GW (G₀W₀@PBE) predicts that B1 N1 (Fm-3m) has a calculated VBM–CBM gap of 1.63 eV. When B1 N1 (hexagonal, P63/mmc) is measured, the band gap is 6.4 eV (approximate).
DFT-PBE gives Al1 B1 N2 (P-4m2) (+2% (110) biaxial strain, out-of-plane dimension fixed) a calculated VBM–CBM gap of 3.06 eV.
HSE03 predicts that O10 Ta3 V1 (Pm) (under biaxial strain of +2.4% in the (001) plane) has a calculated VBM–CBM gap of 2.70 eV.
DFT (LDA) gives Na2Zn3Te4 (P-43m) (+1% biaxial strain in the (111) plane) a calculated VBM–CBM gap of 0.87 eV.
GW (G₀W₀@PBE) predicts that YGaN2 (P3m1) has a calculated VBM–CBM gap of 1.71 eV.
DFT-PBEsol predicts that Ge1 I6 Na2 Sr1 (P4/mmm) (at p = 1.5 GPa) has a calculated VBM–CBM gap of 0.87 eV.
DFT-PBEsol gives N6 Sn1 Ti5 (C2/m) a calculated VBM–CBM gap of 0.00 eV.
DFT-HSE06 predicts that La1 O4 Ta1 (P-4m2) has a calculated VBM–CBM gap of 3.56 eV.
PBE+D2 predicts that As1 Ga4 P3 (P-43m) has a calculated VBM–CBM gap of 1.28 eV. In the lab, GaP0.75As0.25 (alloy, F-43m) shows a band gap of 2.12 eV (300 K, indirect, single-crystal epitaxial film, optical measurement).
DFT (LDA) gives S3 Se2 Zn5 (R3m) ([11-20], [1-100] shear strain component = +3%) a calculated VBM–CBM gap of 1.43 eV.
optB86b-vdW gives Co1 Ge4 Ni2 Pd1 (Pm) (under uniaxial strain of +1.5% in the [100] direction) a calculated VBM–CBM gap of 0.00 eV.
PBE0@PBE predicts that Ga3PAs2 (Cc) (+2.25% biaxial strain in the (010) plane) has a calculated VBM–CBM gap of 1.87 eV.
PBE0@PBE predicts that WMoO6 (P4/n) has a calculated VBM–CBM gap of 3.02 eV.
SCAN gives wurtzite BeTe (P63mc) a calculated VBM–CBM gap of 2.47 eV. In the lab, BeTe (zinc blende, F-43m) shows a band gap of 2.8 eV (300 K, indirect, optical reflection).
PBE+U gives Al2 Cu3 O6 Y1 (C2/m) a calculated VBM–CBM gap of 1.94 eV.
DFT (LDA) predicts that high-temperature clinoenstatite (MgSiO3) has a calculated VBM–CBM gap of 4.55 eV. As measured, MgSiO3 (enstatite, Pbca) has a band gap of 8.8 eV (300 K, normal-incidence specular reflectance).
WC gives Cd1 Mg1 Se4 Zn2 (P-42m) a calculated VBM–CBM gap of 1.08 eV.
DFT-r2SCAN predicts that KLi2AuO2 (I4mm) has a calculated VBM–CBM gap of 3.07 eV.
DFT-PBEsol gives Ag1 H8 Li2 N4 Na1 (C2) (under uniaxial strain of +1.2% in the [001] direction) a calculated VBM–CBM gap of 2.18 eV.
GW (G₀W₀@PBE) gives Ge1 Hf1 O4 (P-4m2) a calculated VBM–CBM gap of 1.87 eV.
DFT-PBEsol predicts that Ge1 O4 Si1 (P321) (at p = 9 GPa) has a calculated VBM–CBM gap of 4.19 eV.
DFT-PBEsol predicts that AlB4N5 (R3m) has a calculated VBM–CBM gap of 2.57 eV.
HSE06@PBE gives Zn2SnGeO6 (R3) a calculated VBM–CBM gap of 2.84 eV.
GW (G₀W₀@PBE) predicts that Mo1 Se3 Te1 W1 (P3m1) (remark: doubtful) has a calculated VBM–CBM gap of 1.00 eV.